Calculated properties

Pb2AlOsO6 (space group Fm-3m)
functional: r²SCAN+rVV10
formation energy per atom: -1.74 eV per atom

VFe2Os (space group F-43m)
functional: r2SCAN
crystal density: 11.46 g/cm³
E_coh per atom: 5.66 eV per atom
DOS at the Fermi level: 0.421 per eV per atom

Tl2PbHfSe4 (space group C2/c)
functional: r2SCAN
crystal density: 8.04 g/cm³
E_compound − E_competing phases: -10 meV per atom
E_coh per atom: 3.89 eV per atom

Bi2HgTe3 (space group P-3m1)
functional: r²SCAN+rVV10
shear modulus: 12 GPa
Young modulus: 33 GPa

Ce3PaSc2 (space group I4_1/amd), spin-paired calculation
functional: r2SCAN
B0: 46 GPa

Nb2Mo2O11 (space group C2/m)
functional: r2SCAN
V/N: 13.4 Å³ per atom

NaTiO(BO3) (space group P-6c2), compare: mixture
functional: PBEsol against the same mixture
formation energy with respect to competing phases (PBEsol): 69 meV per atom

NiCrSbO6 (space group P4_2nm)
functional: r2SCAN
net magnetic moment μ: 0.33 Bohr magnetons per atom

Cs2CuAuO2 (space group Fmmm)
functional: r2SCAN
formation energy per atom: -1.01 eV per atom

LiMnFeCl6 (space group Pnn2)
functional: r²SCAN+U
crystal density: 2.87 g/cm³

Al2HfS4 (space group P-3m1)
functional: r²SCAN+rVV10
formation energy per atom: -1.34 eV per atom

Li3InGe2 (space group I41/amd)
functional: derived from the RPA on formation and cohesion (on PBEsol's orbitals)
RPA-calculated energy of formation per atom of lithium: -0.48 eV

SmAgAs2 (space group Pnma)
functional: r2SCAN
formation energy per atom: -0.90 eV per atom

KHSO5·H2O (space group C2/c)
functional: r²SCAN+rVV10
net magnetic moment μ: 0.00 Bohr magnetons per atom

CeNi3Al6 (space group P6/mmm)
functional: r2SCAN
maximum on-site magnetic moment: 0.33 μB
magnetic polarization J: 0.03 T
abs(P(EF)): 30 %
magnetic energy difference ΔE = E_other − EFM (lowest-energy other order): 20 meV per magnetic atom

PtZr4GeTe4 (space group P2/m)
functional: PBE
crystal density: 6.96 g/cm³
E_compound − E_competing phases: 146 meV per atom
E_coh per atom: 5.17 eV per atom
DOS at the Fermi level: 0.63 per eV per atom